Relaxed structures from a DFT study of B on Mg's site in MgO (Fm-3m)

They can include metastable forms and reference structures, such as a clean host or a free molecule. Learned potentials proposed many of the starting structures, and made any amorphous part.

A periodic cell (BMg79O80, charge -1), relaxed in HSE06:
160
Lattice="4.2038 8.4076 -8.4076 8.4076 8.4076 4.2038 8.4076 -8.4076 4.2038" pbc="T T T"
O 8.411 4.214 -6.3
Mg 4.194 6.285 -6.318
O 6.303 6.312 -6.297
Mg 8.409 6.313 -6.302
Mg 6.291 8.405 -6.303
O 8.392 8.412 -6.298
Mg 8.407 10.509 -6.304
Mg 10.501 2.102 -4.274
O 8.401 2.102 -4.227
Mg 4.217 4.185 -4.201
O 6.319 4.198 -4.198
Mg 8.426 4.194 -4.193
O 10.517 4.23 -4.234
O 4.232 6.247 -4.203
Mg 6.315 6.286 -4.197
O 8.401 6.313 -4.202
Mg 10.512 6.311 -4.206
O 6.272 8.421 -4.201
Mg 8.41 8.403 -4.206
O 10.508 8.414 -4.214
O 8.396 10.509 -4.2
Mg 10.523 10.509 -4.222
O 12.596 10.509 -4.18
O 10.508 12.605 -4.214
O 10.539 2.102 -2.331
Mg 12.574 2.102 -2.231
Mg 6.322 0.017 -2.086
O 8.424 0 -2.099
Mg 10.517 0.044 -2.056
O 12.612 0.001 -2.098
O 2.105 2.102 -2.111
Mg 4.208 2.102 -2.105
O 6.287 2.102 -2.118
O 14.678 2.102 -2.083
O 4.201 4.193 -2.098
Mg 6.322 4.187 -2.086
O 8.424 4.203 -2.099
Mg 10.517 4.16 -2.056
O 12.612 4.203 -2.098
Mg 14.699 4.206 -2.099
O 16.799 4.199 -2.094
O 6.305 6.303 -2.104
Mg 8.419 6.299 -2.092
O 10.513 6.343 -2.126
Mg 12.601 6.327 -2.114
O 14.71 6.299 -2.093
Mg 16.817 6.299 -2.099
O 8.395 8.419 -2.11
Mg 10.51 8.418 -2.118
O 12.613 8.417 -2.101
Mg 14.717 8.4 -2.091
O 16.818 8.397 -2.096
Mg 8.404 10.509 -2.103
O 10.499 10.509 -2.105
Mg 12.607 10.509 -2.099
O 14.713 10.509 -2.084
Mg 16.816 10.509 -2.092
Mg 10.51 12.601 -2.118
O 12.613 12.602 -2.101
Mg 14.717 12.618 -2.091
Mg 8.489 2.102 -2.032
Mg 10.496 -2.179 -0.002
Mg 6.316 -2.086 -0.002
O 8.391 -2.132 -0.004
O 10.537 -0.235 -0.002
Mg 12.574 -0.135 0
O 2.096 0.006 0.008
Mg 4.201 -0.002 0.005
O 6.282 -0.015 0
Mg 8.487 0.069 -0.002
Mg 2.104 2.102 -0.01
O 4.185 2.102 0.007
Mg 6.279 2.102 0
O 8.234 2.102 -0.001
B 11.195 2.102 0
O 12.537 2.103 0
Mg 14.755 2.102 0.003
Mg 8.487 4.134 -0.002
Mg 4.201 4.206 0.005
O 6.282 4.218 0
O 14.679 4.19 0.003
Mg 16.818 4.209 -0.002
Mg 12.574 4.339 0
O 10.537 4.437 -0.002
Mg 6.316 6.289 -0.002
O 8.391 6.335 -0.004
Mg 14.723 6.325 0.007
O 16.809 6.298 0.002
Mg 18.92 6.301 -0.002
Mg 10.496 6.382 -0.002
O 12.639 6.364 0.001
Mg 8.394 8.41 -0.005
O 10.506 8.432 -0.005
Mg 12.625 8.426 0.003
O 14.726 8.413 0.005
Mg 16.833 8.417 0.011
O 18.924 8.381 -0.03
Mg 10.508 10.509 -0.005
O 12.611 10.509 -0.004
Mg 14.734 10.509 0.015
O 10.506 12.586 -0.005
Mg 8.488 2.102 2.03
Mg 6.306 -4.186 2.095
O 8.407 -4.205 2.091
Mg 10.508 -4.211 2.109
O 6.307 -2.089 2.098
Mg 8.42 -2.089 2.087
O 10.515 -2.136 2.122
Mg 12.604 -2.124 2.113
Mg 6.32 0.016 2.087
O 8.424 0.004 2.096
Mg 10.517 0.046 2.053
O 12.613 0 2.098
Mg 14.7 -0.006 2.102
O 6.28 2.102 2.117
O 14.678 2.102 2.089
Mg 6.32 4.188 2.087
O 8.424 4.2 2.096
Mg 10.517 4.158 2.053
O 12.613 4.203 2.098
Mg 14.7 4.21 2.102
O 16.803 4.193 2.094
O 6.307 6.293 2.098
Mg 8.42 6.293 2.087
O 10.515 6.339 2.122
Mg 12.604 6.327 2.114
O 14.712 6.308 2.099
Mg 16.826 6.313 2.112
O 18.92 6.268 2.078
O 8.407 8.409 2.091
Mg 10.508 8.414 2.109
O 12.608 8.419 2.106
Mg 12.573 2.102 2.232
O 10.537 2.102 2.332
O 8.436 -6.306 4.151
Mg 8.396 -4.188 4.187
O 10.504 -4.21 4.212
O 8.41 -2.096 4.199
Mg 10.506 -2.097 4.201
O 12.61 -2.106 4.209
Mg 8.421 0.014 4.191
O 10.515 -0.022 4.235
Mg 12.6 -0.015 4.219
O 14.703 0.001 4.2
Mg 14.71 2.102 4.215
O 16.804 2.102 4.195
Mg 8.421 4.189 4.191
O 10.515 4.226 4.235
Mg 12.6 4.219 4.219
O 14.703 4.202 4.2
Mg 16.801 4.201 4.198
O 8.41 6.299 4.199
Mg 10.506 6.301 4.201
O 12.61 6.309 4.209
Mg 8.396 8.392 4.187
Mg 10.495 2.102 4.276
O 12.635 2.102 4.257
Mg 14.713 -0.018 6.299
O 14.721 2.102 6.292
Mg 16.82 2.102 6.292

A periodic cell (BMg79O80, charge +1), relaxed in HSE06:
160
Lattice="4.2038 8.4076 -8.4076 8.4076 8.4076 4.2038 8.4076 -8.4076 4.2038" pbc="T T T"
O 6.259 6.312 -6.351
Mg 4.126 6.307 -6.261
Mg 6.31 8.406 -6.295
Mg 8.413 10.509 -6.293
O 12.29 14.798 -4.289
O 8.448 2.063 -4.213
O 12.589 2.104 -4.209
Mg 10.507 2.213 -4.204
O 2.105 4.191 -4.18
Mg 4.192 4.204 -4.204
O 6.307 4.199 -4.215
Mg 8.395 4.214 -4.212
O 10.503 4.225 -4.206
O 4.215 6.307 -4.184
Mg 6.294 6.304 -4.215
O 8.394 6.305 -4.217
Mg 10.509 6.315 -4.208
O 12.609 6.306 -4.203
O 6.296 8.404 -4.213
Mg 8.402 8.409 -4.208
O 10.504 8.396 -4.204
O 8.391 10.491 -4.209
Mg 10.496 10.475 -4.191
O 10.51 12.475 -4.205
Mg 12.535 12.561 -4.206
Mg 10.5 12.661 -2.153
Mg 10.511 -0.076 -2.055
O 8.433 -0.005 -2.128
O 12.604 -0.005 -2.13
O 2.103 2.1 -2.088
Mg 4.212 2.108 -2.101
O 6.316 2.106 -2.101
Mg 8.415 2.081 -2.112
O 10.513 2.061 -2.146
Mg 12.607 2.108 -2.089
O 14.709 2.1 -2.116
O 4.217 4.208 -2.086
Mg 6.308 4.194 -2.115
O 8.408 4.198 -2.109
Mg 10.506 4.211 -2.099
O 12.598 4.199 -2.105
Mg 14.713 4.206 -2.087
O 6.311 6.303 -2.12
Mg 8.413 6.307 -2.125
O 10.501 6.305 -2.102
Mg 12.609 6.308 -2.106
O 14.692 6.308 -2.111
Mg 6.307 8.419 -2.123
O 8.402 8.402 -2.103
Mg 10.509 8.41 -2.103
O 12.605 8.406 -2.1
Mg 14.696 8.409 -2.102
Mg 8.416 10.522 -2.116
O 10.508 10.492 -2.087
Mg 12.596 10.51 -2.103
O 14.711 10.515 -2.105
Mg 16.797 10.518 -2.099
O 12.604 12.634 -2.126
Mg 14.69 12.619 -2.113
Mg 16.769 6.308 -2.026
B 19.449 6.838 -0.533
Mg 6.308 6.305 -0.107
O 19.001 8.087 -0.085
Mg 6.325 -2.102 -0.011
O 8.399 -2.102 0.019
Mg 10.496 -2.117 0.034
O 2.102 -0.02 -0.006
Mg 4.229 0.01 0
O 6.314 0.002 -0.008
Mg 8.411 -0.015 0.001
O 10.514 0.01 0.023
Mg 12.609 0 0.012
Mg 0.104 0.107 0.017
Mg 2.133 2.131 0.005
O 4.213 2.108 0.005
Mg 6.314 2.099 0.005
O 8.413 2.1 -0.005
Mg 10.507 2.09 0.001
O 12.602 2.095 -0.004
Mg 14.72 2.112 -0.002
Mg 4.22 4.215 0.021
O 6.319 4.245 0.042
Mg 8.404 4.184 -0.008
O 10.5 4.202 -0.002
Mg 12.609 4.195 0.002
O 14.692 4.188 -0.004
Mg 16.867 4.253 0.008
O 8.387 6.309 0
Mg 10.531 6.305 -0.023
O 12.598 6.303 0.003
Mg 14.682 6.292 0.011
O 16.681 6.305 -0.001
Mg 16.767 8.333 -0.003
Mg 8.422 8.426 -0.022
O 10.505 8.4 0.007
Mg 12.61 8.416 -0.002
O 14.692 8.423 -0.004
Mg 10.512 10.525 -0.011
O 12.611 10.517 0.001
Mg 14.709 10.505 -0.004
Mg 8.511 6.287 1.998
Mg 16.867 6.296 2.049
Mg 6.309 -4.181 2.089
O 8.408 -4.204 2.111
Mg 10.518 -4.202 2.108
Mg 4.214 -2.099 2.103
O 6.303 -2.101 2.102
Mg 8.407 -2.1 2.106
O 10.522 -2.104 2.125
Mg 12.61 -2.103 2.099
O 4.198 -0.007 2.094
Mg 6.31 -0.006 2.098
O 8.412 -0.005 2.105
Mg 10.509 0 2.11
O 12.618 -0.002 2.114
O 6.312 2.079 2.088
Mg 8.409 2.082 2.103
O 10.508 2.107 2.11
Mg 12.611 2.102 2.101
O 14.709 2.099 2.104
O 4.229 4.226 2.108
O 8.403 4.227 2.106
Mg 10.513 4.187 2.107
O 12.602 4.203 2.108
Mg 14.724 4.213 2.09
O 16.814 4.202 2.102
O 10.507 6.309 2.124
Mg 12.63 6.305 2.098
O 14.7 6.307 2.112
O 8.402 8.404 2.107
Mg 10.53 8.425 2.089
O 12.61 8.411 2.106
Mg 14.718 8.398 2.1
Mg 6.309 4.153 2.178
O 18.917 6.305 2.237
O 6.39 6.39 2.422
Mg 8.418 -4.182 4.206
O 10.518 -4.2 4.214
Mg 10.513 -2.101 4.216
Mg 8.408 -0.005 4.205
O 10.519 -0.004 4.211
Mg 12.599 -0.002 4.202
O 14.719 -0.02 4.206
O 8.42 2.08 4.202
Mg 10.5 2.101 4.207
O 12.612 2.105 4.212
Mg 14.717 2.131 4.176
O 16.807 2.1 4.208
O 10.466 4.246 4.198
Mg 12.622 4.2 4.202
O 14.714 4.2 4.206
Mg 16.828 4.217 4.194
Mg 10.617 6.305 4.205
O 12.628 6.305 4.206
O 12.661 -2.095 4.252
Mg 14.695 0.107 6.202
O 12.637 -0.002 6.312
O 14.716 2.105 6.328
Mg 16.831 2.127 6.291
O 12.603 4.207 6.301

A periodic cell (BMg79O80, net moment 1 μB), relaxed in HSE06:
160
Lattice="4.2038 8.4076 -8.4076 8.4076 8.4076 4.2038 8.4076 -8.4076 4.2038" pbc="T T T"
Mg 4.118 6.313 -6.292
O 6.264 6.311 -6.344
Mg 6.303 8.406 -6.302
Mg 8.417 10.511 -6.291
O 12.387 14.822 -4.313
O 8.442 2.067 -4.214
Mg 10.516 2.156 -4.215
O 2.107 4.19 -4.173
Mg 4.192 4.211 -4.207
O 6.308 4.2 -4.212
Mg 8.399 4.204 -4.213
O 10.504 4.209 -4.209
O 4.223 6.306 -4.175
Mg 6.292 6.304 -4.213
O 8.394 6.301 -4.214
Mg 10.506 6.307 -4.21
O 6.297 8.402 -4.21
Mg 8.398 8.405 -4.209
O 10.505 8.389 -4.206
O 8.387 10.482 -4.209
Mg 10.499 10.457 -4.196
O 10.51 12.416 -4.206
Mg 12.526 12.595 -4.212
Mg 10.504 12.676 -2.168
Mg 10.517 -0.086 -2.088
O 8.431 -0.008 -2.127
O 12.609 -0.002 -2.123
O 2.114 2.108 -2.093
Mg 4.215 2.111 -2.102
O 6.316 2.106 -2.1
Mg 8.417 2.079 -2.114
O 10.514 2.063 -2.141
Mg 12.608 2.098 -2.097
O 14.712 2.101 -2.113
O 4.221 4.21 -2.084
Mg 6.31 4.199 -2.106
O 8.409 4.196 -2.108
Mg 10.506 4.2 -2.105
O 12.598 4.196 -2.107
Mg 14.717 4.209 -2.085
O 6.316 6.305 -2.103
Mg 8.41 6.305 -2.116
O 10.502 6.301 -2.106
Mg 12.607 6.304 -2.109
O 14.687 6.306 -2.118
Mg 6.309 8.417 -2.114
O 8.405 8.402 -2.105
Mg 10.511 8.408 -2.102
O 12.607 8.404 -2.104
Mg 14.703 8.406 -2.099
Mg 8.42 10.525 -2.12
O 10.51 10.486 -2.086
Mg 12.596 10.514 -2.109
O 14.711 10.516 -2.106
Mg 16.804 10.511 -2.101
O 12.604 12.635 -2.125
Mg 14.69 12.621 -2.115
Mg 16.803 6.313 -2.016
B 19.321 6.71 -0.405
Mg 6.319 6.314 -0.05
O 19.024 8.185 -0.109
Mg 6.319 -2.103 -0.013
O 8.392 -2.102 0.027
O 2.106 -0.005 -0.008
Mg 4.219 0.008 -0.002
O 6.311 -0.001 -0.01
Mg 8.415 -0.018 -0.003
O 10.513 0.015 0.029
Mg 12.607 -0.005 0.007
Mg 0.069 0.072 -0.017
Mg 2.126 2.122 0.004
O 4.214 2.109 0.005
Mg 6.314 2.1 0.007
O 8.413 2.098 -0.007
Mg 10.507 2.086 -0.002
O 12.603 2.093 -0.003
Mg 14.72 2.11 -0.002
Mg 4.224 4.216 0.025
O 6.32 4.239 0.038
Mg 8.405 4.191 0
O 10.502 4.197 -0.006
Mg 12.605 4.191 0
O 14.683 4.183 -0.004
Mg 16.879 4.267 0.004
O 8.404 6.31 -0.004
Mg 10.522 6.305 -0.017
O 12.593 6.303 -0.001
Mg 14.662 6.295 0.008
O 16.62 6.307 -0.002
Mg 16.799 8.324 -0.009
Mg 8.426 8.431 -0.021
O 10.515 8.405 -0.003
Mg 12.609 8.42 -0.005
O 14.687 8.429 -0.004
Mg 10.515 10.529 -0.015
O 12.614 10.522 -0.002
Mg 14.712 10.504 -0.005
Mg 10.502 -2.113 0.054
Mg 8.476 6.321 2.032
Mg 16.88 6.299 2.036
Mg 6.308 -4.191 2.09
O 8.409 -4.202 2.109
Mg 10.521 -4.204 2.111
Mg 4.203 -2.101 2.097
O 6.297 -2.104 2.102
Mg 8.404 -2.103 2.107
O 10.523 -2.103 2.131
Mg 12.621 -2.101 2.11
O 4.197 -0.009 2.094
Mg 6.308 -0.009 2.093
O 8.411 -0.007 2.106
Mg 10.511 0.003 2.112
O 12.618 -0.001 2.116
O 6.311 2.072 2.082
Mg 8.405 2.088 2.105
O 10.508 2.107 2.109
Mg 12.61 2.103 2.102
O 14.71 2.102 2.103
O 4.228 4.225 2.11
O 8.406 4.22 2.102
Mg 10.504 4.194 2.105
O 12.598 4.202 2.106
Mg 14.722 4.216 2.087
O 16.816 4.207 2.097
O 10.51 6.311 2.108
Mg 12.617 6.306 2.102
O 14.687 6.306 2.117
O 8.437 8.439 2.072
Mg 10.528 8.429 2.085
O 12.61 8.414 2.102
Mg 14.719 8.395 2.094
Mg 6.315 4.185 2.186
O 18.918 6.306 2.297
O 6.414 6.415 2.324
O 8.401 -6.3 4.196
Mg 8.416 -4.193 4.205
O 10.52 -4.201 4.214
O 8.403 -2.105 4.202
Mg 10.518 -2.102 4.22
O 12.656 -2.095 4.249
Mg 8.412 -0.007 4.204
O 10.52 -0.004 4.21
Mg 12.608 0 4.21
O 14.722 -0.003 4.202
O 8.425 2.074 4.201
Mg 10.498 2.105 4.206
O 12.609 2.108 4.208
Mg 14.718 2.125 4.182
O 16.813 2.112 4.197
O 10.469 4.241 4.197
Mg 12.612 4.205 4.2
O 14.711 4.202 4.203
Mg 16.83 4.221 4.19
Mg 10.559 6.314 4.196
O 12.61 6.307 4.205
Mg 14.729 0.073 6.236
O 12.629 0.001 6.308
O 14.718 2.109 6.311
Mg 16.835 2.125 6.286
O 12.602 4.206 6.3

A periodic cell (BMg79O80, charge -1), relaxed in HSE06:
160
Lattice="4.2038 8.4076 -8.4076 8.4076 8.4076 4.2038 8.4076 -8.4076 4.2038" pbc="T T T"
Mg 4.205 8.403 -8.392
O 8.417 4.2 -6.287
Mg 4.217 6.286 -6.296
O 6.312 6.304 -6.302
Mg 6.322 8.394 -6.292
O 8.428 2.104 -4.166
Mg 10.514 2.104 -4.244
O 12.6 2.104 -4.166
Mg 4.212 4.198 -4.199
O 6.315 4.199 -4.196
Mg 8.412 4.208 -4.187
O 10.514 4.192 -4.167
Mg 12.613 4.211 -4.188
O 4.226 6.273 -4.207
Mg 6.304 6.312 -4.198
O 8.418 6.301 -4.198
Mg 10.518 6.327 -4.211
O 12.61 6.31 -4.2
O 6.339 8.387 -4.207
Mg 8.42 8.402 -4.205
O 10.516 8.415 -4.214
O 8.427 10.511 -4.201
Mg 10.526 10.511 -4.222
O 12.597 10.511 -4.182
O 10.516 12.608 -4.214
O 12.61 14.712 -4.2
Mg 10.511 -0.133 -2.062
O 8.413 0.002 -2.1
O 12.609 0.002 -2.101
O 2.094 2.104 -2.088
Mg 4.192 2.104 -2.105
O 6.255 2.104 -2.128
Mg 8.28 2.103 -2.062
Mg 12.743 2.103 -2.061
O 14.768 2.104 -2.123
O 4.195 4.204 -2.099
Mg 6.291 4.221 -2.088
O 8.413 4.205 -2.1
O 12.609 4.205 -2.101
Mg 14.73 4.22 -2.088
Mg 10.511 4.34 -2.062
O 6.302 6.314 -2.102
Mg 8.397 6.328 -2.089
Mg 12.625 6.329 -2.092
O 14.72 6.311 -2.098
O 10.512 6.366 -2.127
O 8.41 8.419 -2.101
Mg 10.514 8.428 -2.113
O 12.617 8.42 -2.096
Mg 14.72 8.407 -2.097
O 16.825 8.414 -2.084
Mg 8.412 10.511 -2.095
O 10.507 10.511 -2.099
Mg 12.61 10.511 -2.104
O 14.722 10.511 -2.081
Mg 16.818 10.511 -2.099
Mg 10.514 12.594 -2.113
O 12.617 12.602 -2.096
Mg 14.72 12.615 -2.097
O 10.511 2.103 -2.026
B 10.512 2.104 -0.684
Mg 10.509 -2.177 0.016
Mg 6.305 -2.105 0
O 8.385 -2.138 -0.001
O 10.509 -0.232 -0.025
O 2.099 0.003 0.012
Mg 4.199 -0.016 0.002
O 6.277 -0.025 -0.005
Mg 8.455 0.045 -0.005
Mg 12.564 0.047 -0.005
Mg 2.115 2.104 0.006
O 4.192 2.104 -0.005
Mg 6.237 2.104 0.011
O 8.181 2.103 -0.027
O 12.843 2.103 -0.025
Mg 14.787 2.104 0.017
Mg 4.199 4.223 0.002
O 6.277 4.232 -0.005
Mg 8.456 4.162 -0.005
Mg 12.564 4.16 -0.005
O 14.746 4.228 -0.003
Mg 16.827 4.213 -0.001
O 10.509 4.44 -0.025
Mg 6.305 6.312 0
O 8.385 6.345 -0.001
O 12.633 6.341 -0.003
Mg 14.712 6.303 0.006
O 16.825 6.314 0.006
Mg 18.925 6.288 -0.007
Mg 10.509 6.384 0.016
Mg 8.393 8.42 0.002
O 10.506 8.434 0.006
Mg 12.62 8.416 0.004
O 14.723 8.415 0.008
Mg 16.82 8.407 0.017
O 18.921 8.423 0.036
Mg 10.506 10.511 0.004
O 12.604 10.511 -0.001
Mg 14.705 10.511 0
O 10.506 12.588 0.006
Mg 10.51 0.071 2.026
Mg 8.479 2.103 2.024
Mg 12.541 2.103 2.024
Mg 10.509 4.136 2.025
Mg 6.305 -4.197 2.102
O 8.401 -4.213 2.117
Mg 10.506 -4.205 2.118
Mg 4.209 -2.107 2.103
O 6.309 -2.108 2.111
Mg 8.419 -2.093 2.093
O 10.507 -2.13 2.121
Mg 12.598 -2.087 2.092
O 4.211 -0.009 2.101
Mg 6.318 0.011 2.086
O 8.412 0.002 2.088
O 12.607 0.006 2.088
Mg 14.702 0.016 2.09
Mg 4.216 2.104 2.104
O 6.284 2.104 2.11
O 14.738 2.104 2.12
Mg 6.318 4.196 2.086
O 8.412 4.205 2.088
O 12.607 4.201 2.088
Mg 14.702 4.191 2.09
O 16.818 4.196 2.102
O 18.92 6.249 2.077
O 6.309 6.315 2.111
Mg 8.419 6.3 2.093
O 10.507 6.337 2.121
Mg 12.598 6.294 2.092
O 14.71 6.301 2.102
Mg 16.805 6.286 2.114
O 8.401 8.42 2.117
Mg 10.506 8.412 2.118
O 12.602 8.411 2.105
Mg 14.698 8.394 2.116
O 10.51 2.103 2.278
O 10.507 -4.204 4.216
Mg 10.509 -2.084 4.196
O 12.609 -2.088 4.205
Mg 8.425 0.019 4.19
O 10.511 -0.013 4.23
Mg 12.598 0.017 4.192
O 14.705 0.008 4.207
Mg 10.511 2.104 4.232
O 12.628 2.104 4.232
Mg 14.696 2.104 4.193
O 16.813 2.104 4.216
Mg 8.425 4.188 4.19
O 10.511 4.22 4.23
Mg 12.598 4.19 4.192
O 14.705 4.199 4.207
Mg 16.8 4.195 4.205
Mg 10.509 6.291 4.196
O 12.609 6.295 4.205
O 12.619 -4.192 6.305
Mg 12.616 -2.093 6.307
Mg 14.713 -0.003 6.305
O 14.718 2.104 6.319
Mg 16.816 2.104 6.311
